DFT results

Within r2SCAN meta-GGA, Fe3Zn5 (space group Cmmm) is found to have an average atomic basin volume of iron from Bader analysis of 12.6 Å3 and an average atomic basin volume of zinc from Bader analysis of 13.0 Å3.

the Mg-Ta-Co-Ru compound MgTaCoRu (space group No. 216) was studied in r2SCAN meta-GGA, where its magnitude of ms(Co) with SOC equals 0.76 μ_B.

the Rh-Au-Sn compound RhAu2Sn4 (space group No. 12) was studied in r2SCAN meta-GGA, where its absorption cross section per particle volume (C_abs/V) for a small sphere immersed in water, 400 to 700 nm equals 13 μm²/μm³ and its absorption cross section per particle volume (C_abs/V) for a small sphere immersed in water, 700 to 1350 nm equals 4.0 μm²/μm³.

Ba2N2I (space group C2/c) was studied in r²SCAN+rVV10, where its average atomic basin volume of barium from Bader analysis equals 27.5 Å3, its average atomic basin volume of nitrogen from Bader analysis equals 15.7 Å3 and its average atomic basin volume of iodine from Bader analysis equals 47.3 Å3.

the Cu-Au compound Cu3Au (space group No. 59) was studied in r2SCAN meta-GGA, where its plasma frequency ωp equals 7.81 eV, its √⟨v_F²⟩ equals 10.1 ×10⁵ m/s, its product of resistivity and mean free path equals 8.48 ×10⁻¹⁶ Ω m², its minimum plasma frequency equals 7.12 eV, its largest principal value of ωp equals 8.27 eV and its resistivity × MFP along the best axis equals 7.96 ×10⁻¹⁶ Ω m².

scandium orthovanadate (space group No. 13) was studied in r2SCAN meta-GGA, where its nearest-neighbour bond length d(V–O) equals 1.71 Å and its nearest-neighbour bond length d(Sc–O) equals 2.09 Å.

titanium nickel arsenide (TiNi9As2) (space group No. 123) was studied in r2SCAN meta-GGA, where its calculated Eg equals 0.0 eV.

BaB4O6F2 (space group No. 14) was studied in r2SCAN meta-GGA, where its principal component of the electric field gradient at the barium site equals 6.15 ×10²¹ V/m², its barium electric field gradient (EFG) asymmetry parameter equals 0.83, its Ba quadrupolar coupling constant CQ (absolute value) equals 35.1 MHz and its highest nuclear quadrupole resonance frequency of barium equals 19.5 MHz.

Within r²SCAN+U, thallium mercury uranium chloride (Tl2HgUCl6) (space group No. 1) is found to have a nearest-neighbour bond length d(U–Cl) of 2.62 Å, a nearest-neighbour bond length d(Tl–Cl) of 3.13 Å and a nearest-neighbour bond length d(Tl–Hg) of 3.50 Å.

Within r2SCAN meta-GGA, LaCu2SnSb (space group P4/nmm) is found to have a ρλ product along the least favorable axis of 159 ×10⁻¹⁶ Ω m².

Within r2SCAN meta-GGA, the Pd-Au-In compound Pd2AuIn (space group No. 225) is found to have a PDOS(EF) of palladium 4d orbitals per eV per atom of Pd of 0.26, a PDOS(EF) of gold 5d orbitals per eV per atom of Au of 0.091, a PDOS(EF) of indium 5s orbitals per eV per atom of In of 0.071 and a PDOS(EF) of indium 5p orbitals per eV per atom of In of 0.46.

Within r2SCAN meta-GGA, ordered CaSn0.5Ge0.5 (space group No. 38) is found to have an imaginary dielectric function ε2 (interband only) at 3 eV of 15 and an imaginary dielectric function ε2 (interband only) at 5 eV of 5.9.

Within r²SCAN+rVV10, yttrium magnesium sulfide (Y8MgS4) (space group No. 87) is found to have an elastic constant C16 of 10.2 GPa.

C20H36BrCuN4 (space group I-4m2) was studied in r²SCAN+rVV10, where its E_f equals -0.1 eV per atom.

bismuth palladium oxide (Bi2PdO5) (space group No. 62) was studied in r2SCAN meta-GGA, where its calculated smallest direct gap including spin–orbit coupling (SOC) equals 0.50 eV.

Within r²SCAN+rVV10, potassium cerium selenide (KCe2Se3) (space group No. 194) is found to have an E_f of -2.0 eV per atom.